Computed values

crystal & space group & case & functional & remark & result \\
\hline
AlGa$_{2}$PAs$_{2}$ & Imm2, #44 & - & GGA-PBE & - & orientationally averaged effective hole mass (harmonic average) 0.154 m0; G$_{VRH}$ 43.16 GPa; modulus of elasticity (Hill average) 106.9 GPa; Poisson's ratio from the Hill-averaged bulk and shear moduli 0.238; Vickers hardness H$_{V}$ from an empirical formula 6.518 GPa \\
ZnSn$_{2}$O$_{3}$ & P2$_{1}$/m, #11 & - & optB86b-vdW+U & doubtful & orientationally averaged effective hole mass (harmonic average) 1.615 m0 \\
SnSSe & Cm, #8 & - & LDA & - & orientationally averaged effective hole mass (harmonic average) 0.655 m0 \\
VCu$_{2}$LiS$_{4}$ & P$\bar{4}$2m, #111 & - & GGA-PBEsol & doubtful & orientationally averaged effective hole mass (harmonic average) 0.820 m0 \\
InGaLi$_{2}$O$_{4}$ & C222$_{1}$, #20 & - & PBE+D3(BJ) & - & orientationally averaged effective hole mass (harmonic average) 1.364 m0 \\
GeSiP$_{2}$ & Cm, #8 & - & PBE+D3(BJ) & - & orientationally averaged effective hole mass (harmonic average) 0.312 m0 \\
2H-tungsten(IV) telluride & - & - & optB88-vdW & doubtful & orientationally averaged effective hole mass (harmonic average) 0.506 m0 \\
GaAlCdS$_{4}$ & C2, #5 & - & WC & doubtful & orientationally averaged effective hole mass (harmonic average) 2.048 m0 \\
MoW$_{3}$S$_{4}$TeSe$_{3}$ & Pm, #6 & - & LDA & - & orientationally averaged effective hole mass (harmonic average) 0.922 m0 \\
indium oxide bromide & Pmmn, #59 & ultrathin sheet, 1 layer & r2SCAN+rVV10 & doubtful & orientationally averaged effective hole mass (harmonic average) 1.292 m0 \\
Te3SeO12 & P-1 & - & PBE+D3(BJ) & - & orientationally averaged effective hole mass (harmonic average) 5.146 m0 \\
Ge$_{2}$NBr & Pmn2$_{1}$, #31 & ultrathin sheet, 2 layers & LDA & doubtful & orientationally averaged effective hole mass (harmonic average) 0.480 m0 \\